o-HfO2 [Pca2_1], complex formed by silicon substituting for hafnium and titanium substituting for hafnium, q = 0, point group C1; PBEsol at r2SCAN's lattice; mean Si–O distance (defect Si to 3 O neighbours) 1.756 angstrom